B6Sc2Ti in P-31m, No. 162; PBEsol; density of states within about 0.4 eV of the Fermi level 0.263 states/eV per atom